DFT results

wurtzite-type AlN containing 2.08 at.% substitutional arsenic on an anion basis, stress-free, Al48N47As cell by r2SCAN => ε_⊥^S (static, E ⊥ c) 7.98, clamped static relative permittivity along the c axis 9.54
wurtzite Zn0.67Mg0.33O with Si on 2.08% of the cation sites and compensating vacancies on 2.08% of the cation sites, stress-free, one quasi-random Zn30Mg16SiO48 cell by PBEsol (remark: not checked against measurements) => ε_⊥^S (static, E ⊥ c) 8.39, clamped static relative permittivity along the c axis 9.40
magnesium-doped wurtzite ZnS (41.7% of cation sites), stress-free, one quasi-random Zn28Mg20S48 cell by r2SCAN (remark: not checked against measurements) => ε_⊥^S (static, E ⊥ c) 7.44, clamped static relative permittivity along the c axis 7.90, electronic dielectric constant in the basal plane 4.62, high-frequency dielectric constant parallel to the c axis 4.70
wurtzite GaN co-doped with Be (8.33% of cation sites) and Hf (8.33% of cation sites), stress-free, one quasi-random Ga40Be4Hf4N48 cell by r2SCAN (remark: not checked against measurements) => ε_⊥^S (static, E ⊥ c) 10.24, clamped static relative permittivity along the c axis 11.99